Simulation summary

non-crystalline Ga-Zn oxide of metal composition Ga:Zn = 1:5, O atom (neighbours Ga at 1.91 Å (which has 4 O), Zn at 1.96 Å (4 O), Zn at 1.98 Å (3 O), Zn at 1.98 Å (3 O); 2.64 Å from the defect) at an O vacancy holding one H (charge +1; as H on metal; the missing O was bonded to 5 Zn; nearest metals Zn at 2.1 Å, Zn at 2.1 Å, Zn at 2.4 Å, Zn at 2.4 Å and Zn at 2.8 Å)
functional: LAK on r²SCAN geometries
remark: such values missed their lab check; a learned potential made the glass; the sign means little, as η is near 1
NQCC C_Q for ¹⁷O: -2.42 MHz
quadrupolar asymmetry parameter η$_{Q}$: 0.94

amorphous In-Zn oxide (In:Zn = 2:1), O atom (of a hydroxyl; neighbours Zn at 1.98 Å (which has 4 O), In at 2.09 Å (5 O), In at 2.52 Å (6 O); H at 0.977 Å; 0.98 Å from the defect) at interstitial H (charge -1; as a hydroxyl; nearest metals In at 2.4 Å, In at 2.5 Å, In at 2.6 Å, Zn at 2.6 Å and In at 2.9 Å)
functional: r²SCAN
remark: such values missed their lab check; a learned potential made the glass; the structure isn't a minimum in HSE06; it may ionize in a larger cell; metals trap two of the electrons, and in HSE06 such forms are almost never as stable as charge +1; includes a lasting rearrangement of the glass
NQCC C_Q for ¹⁷O: -4.78 MHz
quadrupolar asymmetry parameter η$_{Q}$: 0.70

amorphous phase of In-Ga-Zn-O with 1:4:1 cation stoichiometry, O atom (bonded to 3 Ga; 2.63 Å from the defect) at an O vacancy holding one H (charge -1; as H on metal; the missing O was bonded to 2 Ga and 1 Zn; nearest metals Zn at 1.6 Å, Ga at 1.7 Å, Ga at 1.9 Å, Ga at 3.2 Å and Ga at 3.2 Å)
functional: HSE06 on r²SCAN geometries
remark: such values missed their lab check; a learned potential made the glass; metals trap two of the electrons, and in HSE06 such forms are almost never as stable as charge +1
NQCC C_Q for ¹⁷O: 6.31 MHz

non-crystalline Ga-Zn oxide of metal composition Ga:Zn = 5:1, O atom (bonded to 3 Ga at 1.84 to 1.94 Å), sample 5, generated by quenching, no defect introduced
functional: HSE06 on r²SCAN geometries
remark: such values missed their lab check; a learned potential made the glass
NQCC C_Q for ¹⁷O: 5.63 MHz

amorphous phase of In-Ga-Zn-O with 5:1:6 cation stoichiometry, O atom (bonded to 1 Ga and 3 Zn; 3.11 Å from the defect) at interstitial H (charge +1; as a hydroxyl; nearest metals Ga at 2.4 Å, In at 2.6 Å, Zn at 2.9 Å, In at 3.1 Å and In at 3.2 Å)
functional: LAK on r²SCAN geometries
remark: such values missed their lab check; a learned potential made the glass
NQCC C_Q for ¹⁷O: 1.78 MHz

non-crystalline In-Ga oxide of metal composition In:Ga = 2:1, O atom (bonded to 2 In and 2 Ga at 1.85 to 2.34 Å), sample 6, generated by quenching, no defect introduced
functional: HSE06 on r²SCAN geometries
remark: such values missed their lab check; a learned potential made the glass
NQCC C_Q for ¹⁷O: 3.64 MHz

amorphous In-Ga-Zn oxide (In:Ga:Zn = 3:2:1), O atom (bonded to 2 In and 1 Ga at 1.84 to 2.16 Å), defect-free, quenched sample 4
functional: r²SCAN
remark: such values missed their lab check; a learned potential made the glass
NQCC C_Q for ¹⁷O: 3.65 MHz
quadrupolar asymmetry parameter η$_{Q}$: 0.83

amorphous phase of In-Ga-Zn-O with 1:3:2 cation stoichiometry, O atom (bonded to 1 In and 2 Ga; 3.41 Å from the defect) at interstitial H (charge -1; as a hydroxyl; nearest metals Ga at 2.4 Å, Ga at 2.7 Å, Ga at 2.7 Å, In at 2.7 Å and In at 2.8 Å)
functional: r²SCAN
remark: such values missed their lab check; a learned potential made the glass; metals trap two of the electrons, and in HSE06 such forms are almost never as stable as charge +1
NQCC C_Q for ¹⁷O: 4.55 MHz
quadrupolar asymmetry parameter η$_{Q}$: 0.84

amorphous phase of In-Ga-Zn-O with 2:1:2 cation stoichiometry, O atom (bonded to 3 In and 1 Zn; 3.72 Å from the defect) at an O vacancy holding one H (charge +1; as H on metal; the missing O was bonded to 3 In and 1 Zn; nearest metals In at 1.8 Å, Zn at 2.0 Å, In at 2.2 Å, Ga at 3.5 Å and Zn at 3.7 Å)
functional: HSE06 on r²SCAN geometries
remark: such values missed their lab check; a learned potential made the glass; includes a lasting rearrangement of the glass; the sign means little, as η is near 1
NQCC C_Q for ¹⁷O: -1.70 MHz

Ga$_{2}$O$_{3}$ in the amorphous phase, O atom (bonded to 3 Ga; 3.29 Å from the defect) at an O vacancy (charge +2; the missing O was bonded to 3 Ga; nearest metals Ga at 2.1 Å, Ga at 2.1 Å, Ga at 2.2 Å, Ga at 3.1 Å and Ga at 3.1 Å)
functional: r²SCAN
remark: such values missed their lab check; a learned potential made the glass
NQCC C_Q for ¹⁷O: 6.30 MHz
quadrupolar asymmetry parameter η$_{Q}$: 0.29

amorphous phase of In-Ga-Zn-O with 1:2:1 cation stoichiometry, O atom (bonded to 2 Ga and 1 Zn; 3.09 Å from the defect) at interstitial H (charge -1; as a hydroxyl; nearest metals Zn at 2.5 Å, Zn at 2.5 Å, Ga at 2.6 Å, Ga at 2.6 Å and Ga at 2.9 Å)
functional: r²SCAN
remark: such values missed their lab check; a learned potential made the glass; metals trap two of the electrons, and in HSE06 such forms are almost never as stable as charge +1; includes a lasting rearrangement of the glass
NQCC C_Q for ¹⁷O: 6.13 MHz
quadrupolar asymmetry parameter η$_{Q}$: 0.60

non-crystalline In-Zn oxide of metal composition In:Zn = 1:1, O atom (bonded to 2 In and 2 Zn; 3.41 Å from the defect) at an O vacancy with one H 2.2 Å away (charge -1; as H on metal; the missing O was bonded to 2 In and 1 Zn; the metals nearest to the vacant site are Zn at 1.7 Å, In at 1.7 Å, In at 1.9 Å, Zn at 3.1 Å and Zn at 3.5 Å)
functional: LAK on r²SCAN geometries
remark: such values missed their lab check; a learned potential made the glass; it may ionize in a larger cell; metals trap two of the electrons, and in HSE06 such forms are almost never as stable as charge +1
NQCC C_Q for ¹⁷O: 1.25 MHz